Computed values

At the r2SCAN level, Mn6ZrGe6 (P6/mmm, hexagonal) (spins parallel) shows a net magnetic moment μ of 1.01 μB/atom.

According to PBEsol, AlZnMg2 (P4mm, tetragonal) has a formation energy from the elements of 0.01 eV atom⁻¹.

According to PBEsol, CuCo9WTi (R3m, rhombohedral) (+0.75% uniaxial strain along [1-100]) has a DOS near EF (about ±0.4 eV) of 1.095 states/eV per atom, a spin polarisation in the vicinity of the Fermi level of -46.15 %, a largest single-site spin moment (m_max) of 1.359 Bohr magnetons, a strain energy of 0.540 meV per atom and a longitudinal stress in uniaxial tension (+) or compression (−) of 2.077 GPa.

At the r2SCAN+D3(BJ) level, C2H5N3S3 (Cc, monoclinic) shows a mh* (harmonic average over directions) of 3.345 m0.

According to PBEsol, HfAlScMgO6 (R3, rhombohedral) (remark: without LO-TO splitting) has a maximum zone-center phonon frequency (no LO-TO splitting) of 682 1/cm.

According to HSE06+D3, S (C2/c, monoclinic) (+1.5% biaxial strain in the (100) plane, other dimensions held) has a calculated electronic band gap of 3.27 eV. In experiments on unstrained S (Fddd), the band gap is 2.65 eV (direct).

According to PET-MAD-S 1.6 (machine-learned potential), Hg2CdS2Se (Cmc21, orthorhombic) (at 3 GPa) has an atomic volume of 25.7 Å³ per atom.

At the PBEsol level, Ni2LaO4 (I41/a, tetragonal) shows a formation energy from the elements of -1.85 eV atom⁻¹.

According to mBEEF, HgCrO2 (R-3m, rhombohedral) (spins up-down-up-down) has a DOS near EF (about ±0.4 eV) of 0.582 states/eV per atom, a largest single-site spin moment (m_max) of 2.443 Bohr magnetons and an energy relative to the ferromagnetically initialized state of 112.8 meV per Cr atom.

At the PBEsol level, InCuRbF6 (P-31m, trigonal) shows a formation energy from the elements of -2.14 eV atom⁻¹.

According to PBEsol, GaFeU (P-62m, hexagonal) (+0.8% uniaxial strain along [0001]) has a DOS near EF (about ±0.2 eV) of 1.664 states/eV per atom, a spin polarisation in the vicinity of the Fermi level of 27.90 %, a largest single-site spin moment (m_max) of 0.658 Bohr magnetons, a strain energy of 0.602 meV per atom and a longitudinal stress in uniaxial tension (+) or compression (−) of 1.075 GPa.

According to PBEsol, Ti7In4 (R-3m) (remark: doubtful) has a net magnetic moment μ of 0.03 μB/atom.

According to HSE06, Mg7S5Se2 (R-3m, rhombohedral) (-0.8% biaxial strain in the (0001) plane) has an atomic volume of 18.0 Å³ per atom.

According to GLLB-SC, Al2HfF8 (C2/m, monoclinic) (remark: doubtful) has a mh* (harmonic average over directions) of 3.041 m0.

According to PBEsol, NbU2 (P6/mmm, hexagonal) has a min. optical phonon freq. at Γ (imag. as negative) of 108.6 1/cm.

At the PBEsol level, ScIn4CuO8 (F-43m, cubic) shows an atomic volume of 13.1 Å³ per atom.

At the PBEsol level, Cr4Ba2As4N (Pmmm, orthorhombic) (spins alternating (100) planes) shows an atomic volume of 19.1 Å³ per atom.

At the DD-r2SCANH level, HgZn2S2Te (I-4m2, tetragonal) (at 3 GPa) shows a calculated electronic band gap of 1.45 eV.

According to TPSS, W7Al (P4/mmm, tetragonal) has a DOS near EF (about ±0.2 eV) of 0.569 states/eV per atom.

According to HSE06+D3(BJ), LiO2I (P42/ncm, tetragonal) has a calculated electronic band gap of 2.06 eV.

According to PET-OMat-S (machine-learned potential), Cd4Fe3Ru (P4/mmm, tetragonal) has an atomic volume of 16.5 Å³ per atom.

According to PBEsol, GaAlPAs (Pmm2) has a formation energy from the elements of -0.42 eV atom⁻¹.

At the WC level, Gd3S2F4 (I4/mmm, tetragonal) (+3% uniaxial strain along [001]) shows a net magnetic moment μ of 2.26 μB/atom.

According to N12, PdTeO3 (P21/m, monoclinic) (+2% biaxial strain in the (001) plane, other dimensions held) has a median energy of optical transitions of 4.586 eV.

At the evGW0@r2SCAN level, AlTlPAs (Cm, monoclinic) (on the lattice of InAlPAs) shows a calculated minimum vertical band gap of 1.096 eV.

According to PBEsol, InCuAg2 (P4/mmm, tetragonal) has a formation energy from the elements of 0.01 eV atom⁻¹.

At the GFN1-xTB (tight binding) level, Sn3Ge2Si3 (P3m1, trigonal) shows a min. optical phonon freq. at Γ (imag. as negative) of 15.16 1/cm.

At the PBEsol level, CoB (Pnma, orthorhombic) (+4.5% shear strain between [100] and [010]) (remark: doubtful: the average over energy may be far from the value at the Fermi level itself, and can even change the other way) shows a DOS near EF (about ±0.2 eV) of 0.185 states/eV per atom.

At the r2SCAN-L level, Pd5YMgAsP (P4mm, tetragonal) (remark: doubtful: it includes the strain energy of another functional's geometry) shows a formation energy from the elements of -0.75 eV atom⁻¹.

According to HSE06, Al3InP2As2 (R3m, rhombohedral) has a calculated electronic band gap of 2.02 eV.

According to TASK, Hf2VAl (P4/mmm) (remark: doubtful: the cells may be in different spin or electronic states, so their differences needn't come from the stated change) has a reflectivity at 589 nm of 49.88 %, a 589 nm refractive index of 4.183, an extinction coefficient k at 589 nm of 2.554, a 193 nm refractive index of 1.311 and an extinction coefficient k at 193 nm of 2.013.

According to MS2, AlPtTcTi (F-43m, cubic) has a mh* (harmonic average over directions) of 0.190 m0.